First-principles data

- hydroxylated bixbyite Y2O3(111) surface with 3.1 bridging OH groups per nm², surface Y atom (bonded to 6 O, and to Cl of the adsorbate; 1.2 Å below the adsorbate-free surface's top heavy atom) beside the adsorbed product of the step O-H* + HfCl4 → O-HfCl3* + HCl, areal coverage of 0.52 per square nanometer: PBEsol ΔSCF on r2SCAN+rVV10 geometries (remark: its lab check passed, but had no case like this; the product may have lower forms; less sure for a transition metal in a compound) EB(Y 3d5/2) − EB(substrate Y 3d5/2) 0.68 eV
- clean Ru(0001) surface, reaction Hf(NMe2)4 → C8H23HfN4* + H* (by C-H scission; Hf(NMe2)4 = tetrakis(dimethylamido)hafnium) at a full inhibitor layer of bis(dimethylamino)dimethylsilane (bound by SiMe2(NMe2)2 → SiC6H17N2* + ½ H2; 1.9 per nm²), less one molecule per cell,, 1.57 nm² surface unit cell: r2SCAN+rVV10 (remark: not checked against measurements; an unconfirmed saddle) transition-state energy relative to the separated reactants -0.74 eV, activation barrier from the adsorbed state 0.46 eV, shift of the transition-state energy by the inhibitor, inhibited less uninhibited surface, each at its best site 2.84 eV
- ytterbium-doped wurtzite GaN (8.33% of cation sites), σ = 0, monodomain, single SQS configuration, Ga44Yb4N48: r2SCAN (remark: not checked against measurements) piezoelectric stress coefficient e33 1.01 C m⁻², piezoelectric stress coefficient e31 -0.46 C m⁻², piezoelectric stress coefficient e15 -0.28 C m⁻², effective e31 of a clamped film -0.78 C m⁻²
- surface reaction CHNH2_ads → NH2_ads + CH_ads on tetragonal MoSi2(112), Si termination: RPBE//rev-vdW-DF2 (remark: the surface itself rearranges) activation energy from the adsorbed reactant 0.78 eV
- gaseous Ga(OMe)3⁻, doublet, anion of: trimethoxogallium: ωB97X-D3(BJ) zero-point energy 3.340 eV
- gas-phase electron–CuF(OH) collision process yielding the Cu(OH)⁺ fragment ion, a neutral F atom and 2 free electrons: PBE0-D3(BJ)//ωB97X-D3(BJ) (remark: not checked against measurements) Eth (thermochemical, 0 K) 13.08 eV
- Nb(CH3) on Si-terminated NbSi2(10-12): RPBE//rev-vdW-DF2 (remark: the same calculation in rev-vdW-DF2 missed its lab check) formation energy, ΔE_form, using solid Nb, CH4 gas and H2 gas as references 0.34 eV
- Co (P63/mmc), Mg substituting for Co at an ⟨a⟩-type edge dislocation on the prismatic plane, slip vector 1/3⟨11-20⟩, slip plane (1-100), dislocation line parallel to [0001], linear defect density 1 per 8.2 Å: RPBE dNN(Mg) at the dislocation core 2.55 Å, Löwdin atomic charge of Mg at the dislocation core 1.00 e, local magnetic moment of Mg at the dislocation core (Hirshfeld partitioning) 0.09 Bohr magnetons, separation between the most favourable binding site and the centre of the dislocation core 1.4 Å, ΔV/V (Voronoi) of its most favorable site in the clean core 18.3 %